{"formula": "PdTe2", "sg": "P-3m1, no. 164", "xc": "DFT (r2SCAN)", "heat of formation [eV atom⁻¹]": -0.3, "experimental value": "formation enthalpy -75.75 kJ/mol (298.15 K, solution calorimetry)"}
{"formula": "InGaTeO6", "sg": "P312, no. 149", "xc": "hybrid DFT (HSE06)", "heat of formation [eV atom⁻¹]": -1.5}
{"formula": "B1 CdSe", "xc": "r²SCAN+rVV10", "heat of formation [eV atom⁻¹]": -0.7, "experimental value": "CdSe (hexagonal, P63mc): formation enthalpy -144.8 kJ/mol (298 K)"}
{"formula": "Sr6MgCd", "sg": "P4/mmm, no. 123", "xc": "DFT (r2SCAN)", "heat of formation [eV atom⁻¹]": -0.1}
{"formula": "TiVP", "sg": "Pnma, no. 62", "xc": "DFT (r2SCAN)", "heat of formation [eV atom⁻¹]": -1.2}
{"formula": "beta-Ca2SiO4", "sg": "P21/c", "xc": "DFT (r2SCAN)", "heat of formation [eV atom⁻¹]": -3.3, "experimental value": "formation enthalpy -2255 kJ/mol (β (larnite), 298.15 K)"}
{"formula": "Tm3ScTe6", "sg": "C2/m, no. 12", "xc": "PBE0", "heat of formation [eV atom⁻¹]": -1.6}
{"formula": "ZnGeP2O7", "sg": "P3, no. 143", "xc": "DFT (r2SCAN)", "heat of formation [eV atom⁻¹]": -2.0}
{"formula": "La3PbO", "sg": "Pm-3m, no. 221", "xc": "DFT-PBEsol", "heat of formation [eV atom⁻¹]": -1.5}
{"formula": "SrCu2GeAs", "sg": "I4mm, no. 107", "xc": "DFT (r2SCAN)", "heat of formation [eV atom⁻¹]": -0.5}
{"formula": "chalcopyrite ZnSnAs2", "sg": "I-42d", "xc": "DFT (r2SCAN)", "heat of formation [eV atom⁻¹]": -0.3, "experimental value": "formation enthalpy -58.6 kJ/mol, or -0.152 eV/atom"}
{"formula": "BaBr2", "sg": "Pbcm", "xc": "r²SCAN+rVV10", "heat of formation [eV atom⁻¹]": -2.5, "experimental value": "BaBr2 (Pnma): formation enthalpy -180.4 kcal/mol (298 K)"}
{"formula": "MgCN2", "sg": "F222, no. 22", "xc": "DFT (r2SCAN)", "heat of formation [eV atom⁻¹]": -0.6, "experimental value": "MgCN2 (R-3m): formation enthalpy -60.3 kcal/mol (298 K)"}
{"formula": "TiW2Al8", "sg": "C2/m", "xc": "DFT-PBE", "heat of formation [eV atom⁻¹]": -0.2}
{"formula": "half-Heusler LiMgP", "xc": "DFT (r2SCAN)", "heat of formation [eV atom⁻¹]": -0.5}
{"formula": "Cs2RbSbO3", "sg": "P213", "xc": "DFT (r2SCAN)", "heat of formation [eV atom⁻¹]": -1.6}
{"formula": "Pb2As", "sg": "P-3m1, no. 164", "xc": "r²SCAN+rVV10", "heat of formation [eV atom⁻¹]": 0.0}
{"formula": "CaPbClF3", "sg": "P4/nmm, no. 129", "xc": "vdW-DF3-opt2", "heat of formation [eV atom⁻¹]": -3.0}
{"formula": "KNa2VO4", "sg": "I-42m, no. 121", "xc": "DFT (r2SCAN)", "heat of formation [eV atom⁻¹]": -2.4}
{"formula": "SrIrGe3", "sg": "I4mm, no. 107", "xc": "DFT-PBEsol", "heat of formation [eV atom⁻¹]": -0.6}
{"formula": "Li2LaIn", "sg": "Fm-3m, no. 225", "xc": "DFT (r2SCAN)", "heat of formation [eV atom⁻¹]": -0.4}
{"formula": "Ba2Rh3Pt", "sg": "R-3m, no. 166", "xc": "r²SCAN+rVV10", "heat of formation [eV atom⁻¹]": -0.4}
{"formula": "TiTa2Mo", "sg": "Fm-3m, no. 225", "xc": "r²SCAN+rVV10", "heat of formation [eV atom⁻¹]": 0.0}
{"formula": "LiMgGa4", "sg": "P-6m2, no. 187", "xc": "DFT (r2SCAN)", "heat of formation [eV atom⁻¹]": -0.2}
{"formula": "KTaSeF4", "sg": "Cmc2_1, no. 36", "xc": "r²SCAN+rVV10", "heat of formation [eV atom⁻¹]": -2.9}
{"formula": "NaTaO2", "sg": "P63/mmc", "xc": "DFT (r2SCAN)", "heat of formation [eV atom⁻¹]": -2.4}
{"formula": "Rb3TeF", "sg": "Pm-3m", "xc": "DFT (r2SCAN)", "heat of formation [eV atom⁻¹]": -1.9}
{"formula": "KSbS2", "sg": "C2/c", "xc": "DFT (r2SCAN)", "heat of formation [eV atom⁻¹]": -0.9}
{"formula": "Ta3C2S2", "sg": "P-3m1, no. 164", "xc": "DFT (r2SCAN)", "heat of formation [eV atom⁻¹]": -0.9}
{"formula": "ScOF", "sg": "Imma, no. 74", "xc": "DFT (r2SCAN)", "heat of formation [eV atom⁻¹]": -3.9}
{"formula": "KNaLuF5", "sg": "P-1", "xc": "r²SCAN+rVV10", "heat of formation [eV atom⁻¹]": -3.7}
{"formula": "NaErMg2", "sg": "Fm-3m", "xc": "DFT-PBEsol", "heat of formation [eV atom⁻¹]": 0.2}